DFT results

| Compound | System | Functional | Remark | Result |
|---|---|---|---|---|
| wurtzite Al0.67Sc0.33N(0001) film sandwiched between Ti-terminated TiN(111) electrodes under short-circuit conditions | thickness 8 cation planes, minority-cation zigzag chains, B1 TiN at the film's in-plane lattice, abrupt single-domain model, top electrode's interfacial metal atoms all swapped for Ru, P pointing down, away from the top interface | PBEsol with a finer k-mesh on r2SCAN+rVV10 geometries | the same calculation in HSE06 missed its lab check; the electrode is strained by up to 5.6%; an electrode reconstructed | n-type Schottky barrier with polarisation pointing away from the interface 1.41 eV; conduction-band offset from the electrode Fermi level (P toward the interface) 1.37 eV; hole barrier Φ_h at the interface with negative bound polarization charge 1.43 eV; p-type Schottky barrier with polarisation pointing towards the interface 1.46 eV |
| isolated Cd atom on defective free-standing ML 1T-SnS2 (one V_S, upper S sublayer) | adsorption minimum, atom coming from beneath the sheet | r2SCAN+rVV10 | the spin state depends on the k-mesh | Hirshfeld magnetic moment of Cd 0.00 μB; total magnetic moment 0.0 μB |